First-principles data

diamond cubic elemental silicon, C–Sn defect pair ($\mathrm{C_{Si}}$–$\mathrm{Sn_{Si}}$), charge 0, C3v symmetry, local vibrational mode: the highest of 2, 2-fold degenerate by r2SCAN meta-GGA -> vibrational frequency in the harmonic approximation 632 cm⁻¹, harmonic vibrational frequency (64-site supercell, single k-point) 628 cm⁻¹, harmonic LVM frequency (defect carbon as ¹³C instead of ¹²C) 612 cm⁻¹
α-cristobalite SiO2(101) with 4.9 single silanols per nm², band of the bend of OH bonded to Hf (mixed with the torsion of OH bonded to Si; Hf-O stretch of OH bonded to Hf; one mode per cell) at the reacting site after the step Hf-O-H* + HfCl4 → Hf-O-HfCl3* + HCl (earlier: HfCl4 binds at O-H and loses Cl as HCl, then H2O replaces the grafted group's Cl with OH, releasing HCl (three times)), 1.6 nm² cell by DFT (PBEsol) (remark: such values missed their lab check in r2SCAN+rVV10; the product may have lower forms) -> vibrational frequency in the harmonic approximation 490 cm⁻¹